First-principles data

Crystal & System & Functional & AlBr center-of-mass kinetic energy along the surface normal at 22.71 fs [eV] & AlBr center-of-mass kinetic energy along the surface normal at 46.06 fs [eV] & AlBr center-of-mass kinetic energy along the surface normal at 71.76 fs [eV] & AlBr center-of-mass kinetic energy along the surface normal at 102.48 fs [eV] & AlBr center-of-mass kinetic energy along the surface normal at 129.75 fs [eV] & AlBr center-of-mass kinetic energy along the surface normal at 160.92 fs [eV] \\
\hline
initially bare Al(110), then modified (added Br: 6.7 per nm²) & recoil ejection of AlBr from the surface, kick along the outward normal to the group AlBr as a whole with ligands that it shared with its neighbours, which has 7 Al-Al, 1 Al-Br and 1 Br-Al bonds to the surface and whose Al lies 2.24 Å below the highest atom, 0.90 nm² cell at 0 K, one trajectory after a recoil of 3.651 eV & r2SCAN molecular dynamics & 2.86 & 1.95 & 1.86 & 1.76 & 1.53 & 1.22 \\